YAgSe2 (P2/m)
functional: DFT (r2SCAN)
average distance from the Se site to its 5 nearest neighbors: 2.805 Å